compound & case & method & remark & activation energy of the reverse reaction starting from the adsorbed products [eV] \\
\hline
Ge(111):F (1 F per top Ge) & etch step (*Ge)GeF3 + H2O(g) → *GeH + GeF3(OH)(g) (H2O breaking the last Ge-Ge back bond; once the site has reacted with 2 F2), computational cell spanning 1.25 nm² in the surface plane & r²SCAN+rVV10 & this method missed its lab check on barriers; a higher saddle may lie on the way; an adsorbed atom starts beneath the surface; may include the relief of strain in an etched pit; other bonds change too & 0.68 \\